Simulation summary

| Crystal | Space group | System | Functional | Result |
|---|---|---|---|---|
| α-HfNBr | - | C_N center | the study of a defect (r²SCAN+rVV10, against HSE06's band edges) | E_f(defect) at EF = (EV + EC)/2 for the most favorable chemical potentials 1.44 eV |
| CdCN2 | R-3m | interstitial Cl | the study of a defect (r²SCAN, against HSE06's band edges, with one trapped carrier's self-interaction removed) | E_f(defect) at EF = (EV + EC)/2 for the most favorable chemical potentials 3.61 eV; mid-gap formation enthalpy ΔHf of the Cl interstitial (Δμ_Cl = 0 relative to the element) 1.54 eV |
| orthorhombic BeLiB5As | Cmce, no. 64 | Ge_As center | the study of a defect (r²SCAN+rVV10, against HSE06's band edges) | E_f(defect) at EF = (EV + EC)/2 for the most favorable chemical potentials 0.66 eV |
| spinel Sc2ZnO4 | - | N_O center | the study of a defect (r²SCAN, against HSE06's band edges) | E_f(defect) at EF = (EV + EC)/2 for the most favorable chemical potentials 2.78 eV |
| monoclinic GaInCs2TeS3 | C2/c, no. 15 | Sb_Te center | the study of a defect (r²SCAN+rVV10, against HSE06's band edges) | E_f(defect) at EF = (EV + EC)/2 for the most favorable chemical potentials 1.02 eV |
| MgBeS2 | Pna21 | P on S's site | the study of a defect (r²SCAN, against HSE06's band edges) | E_f(defect) at EF = (EV + EC)/2 for the most favorable chemical potentials 0.83 eV |
| orthorhombic AlAc3O6 | Cmc21, no. 36 | H_i center | the study of a defect (r²SCAN, against HSE06's band edges) | E_f(defect) at EF = (EV + EC)/2 for the most favorable chemical potentials 0.36 eV |
| trigonal Cd3MgSb8Si2Br16 | P3m1, no. 156 | H_i center | the study of a defect (r²SCAN+rVV10, against HSE06's band edges) | E_f(defect) at EF = (EV + EC)/2 for the most favorable chemical potentials 1.43 eV |
| chalcopyrite ZnSiAs2 | I-42d | interstitial H | the study of a defect (r²SCAN, against HSE06's band edges) | E_f(defect) at EF = (EV + EC)/2 for the most favorable chemical potentials 1.92 eV |
| monoclinic ordered AlSb0.5As0.5 | C2, no. 5 | H_i center | the study of a defect (r²SCAN+rVV10, against HSE06's band edges) | E_f(defect) at EF = (EV + EC)/2 for the most favorable chemical potentials 1.53 eV |
| monoclinic Mg2YLa3Te2Se6 | P21/c, no. 14 | Ca_La center | the study of a defect (r²SCAN, against HSE06's band edges, with one trapped carrier's self-interaction removed) | E_f(defect) at EF = (EV + EC)/2 for the most favorable chemical potentials 0.16 eV |
| monoclinic Ba6Si2O | P21/c, no. 14 | H_i center | the study of a defect (r²SCAN, against HSE06's band edges) | E_f(defect) at EF = (EV + EC)/2 for the most favorable chemical potentials -0.20 eV |
| trigonal CaSO3 | P-3, no. 147 | N_O center | the study of a defect (r²SCAN, against HSE06's band edges, with one trapped carrier's self-interaction removed) | E_f(defect) at EF = (EV + EC)/2 for the most favorable chemical potentials 0.62 eV |
| rhombohedral ordered SrTe0.5Se0.5 | R-3m, no. 166 | Rb_Sr center | the study of a defect (r²SCAN, against HSE06's band edges, with one trapped carrier's self-interaction removed) | E_f(defect) at EF = (EV + EC)/2 for the most favorable chemical potentials 0.29 eV |
| monoclinic Al2La4O9 | P21/c, no. 14 | K_i center | the study of a defect (r²SCAN, against HSE06's band edges, with one trapped carrier's self-interaction removed) | E_f(defect) at EF = (EV + EC)/2 for the most favorable chemical potentials 0.44 eV; mid-gap formation enthalpy ΔHf of the K interstitial (Δμ_K = 0 relative to the element) 0.44 eV |
| orthorhombic CdSiN2 | Pna21, no. 33 | Cl_i center | the study of a defect (r²SCAN, against HSE06's band edges) | E_f(defect) at EF = (EV + EC)/2 for the most favorable chemical potentials 6.78 eV; mid-gap formation enthalpy ΔHf of the Cl interstitial (Δμ_Cl = 0 relative to the element) 4.72 eV |
| cubic BeLiSb | F-43m, no. 216 | H_i center | the study of a defect (r²SCAN, against HSE06's band edges) | E_f(defect) at EF = (EV + EC)/2 for the most favorable chemical potentials 1.60 eV |
| orthorhombic ZnBa2S3 | Pnma, no. 62 | Cu_Zn center | the study of a defect (r²SCAN, against HSE06's band edges) | E_f(defect) at EF = (EV + EC)/2 for the most favorable chemical potentials -0.10 eV |
| orthorhombic BeGeAs2 | Pca21, no. 29 | H_i center | the study of a defect (r²SCAN, against HSE06's band edges) | E_f(defect) at EF = (EV + EC)/2 for the most favorable chemical potentials 2.17 eV |
| orthorhombic Sc2Ca2O5 | Pnma, no. 62 | N_O center | the study of a defect (r²SCAN, against HSE06's band edges) | E_f(defect) at EF = (EV + EC)/2 for the most favorable chemical potentials 1.62 eV |
| Cs3LiCu2Te2S | Cmcm | Ni on Cu's site | the study of a defect (r²SCAN, against HSE06's band edges) | E_f(defect) at EF = (EV + EC)/2 for the most favorable chemical potentials 0.68 eV |
| monoclinic Ca3P2 | C2/m, no. 12 | Na_Ca center | the study of a defect (r²SCAN, against HSE06's band edges, with one trapped carrier's self-interaction removed) | E_f(defect) at EF = (EV + EC)/2 for the most favorable chemical potentials 0.52 eV |
| MgAl2O4 spinel | Fd-3m | interstitial Ne | the study of a defect (r²SCAN, against HSE06's band edges) | E_f(defect) at EF = (EV + EC)/2 for the most favorable chemical potentials 3.48 eV; interstitial formation energy at mid-gap (elemental reference) 3.48 eV |
| rhombohedral TaLiS2 | R3m, no. 160 | H_i center | the study of a defect (r²SCAN, against HSE06's band edges) | E_f(defect) at EF = (EV + EC)/2 for the most favorable chemical potentials 1.65 eV |
| monoclinic Hf2N2IBr | P21/m, no. 11 | C_N center | the study of a defect (r²SCAN+rVV10, against HSE06's band edges) | E_f(defect) at EF = (EV + EC)/2 for the most favorable chemical potentials 2.02 eV |
| triclinic MoNd2Te4O14 | P-1, no. 2 | Sb_Te center | the study of a defect (r²SCAN, against HSE06's band edges) | E_f(defect) at EF = (EV + EC)/2 for the most favorable chemical potentials 0.64 eV |
| Hg2SnSiP4 | I-4 | Na on Hg's site | the study of a defect (r²SCAN, against HSE06's band edges) | E_f(defect) at EF = (EV + EC)/2 for the most favorable chemical potentials 0.97 eV |
| tetragonal ordered Cd0.5Zn0.5Te | I-42d, no. 122 | Li_Zn center | the study of a defect (r²SCAN, against HSE06's band edges) | E_f(defect) at EF = (EV + EC)/2 for the most favorable chemical potentials 0.06 eV |
| tetragonal Lu2Si2O7 | P41212, no. 92 | F_O center | the study of a defect (r²SCAN, against HSE06's band edges) | E_f(defect) at EF = (EV + EC)/2 for the most favorable chemical potentials 0.16 eV |
| monoclinic AgScInO4H | P21/m, no. 11 | Cd_In center | the study of a defect (r²SCAN+rVV10, against HSE06's band edges) | E_f(defect) at EF = (EV + EC)/2 for the most favorable chemical potentials -0.10 eV |
| chalcopyrite InAgS2 | - | Cl_S center | the study of a defect (r²SCAN+rVV10, against HSE06's band edges) | E_f(defect) at EF = (EV + EC)/2 for the most favorable chemical potentials 0.71 eV |
| orthorhombic B3AsP2 | Cmc21, no. 36 | H_i center | the study of a defect (r²SCAN, against HSE06's band edges) | E_f(defect) at EF = (EV + EC)/2 for the most favorable chemical potentials 3.08 eV |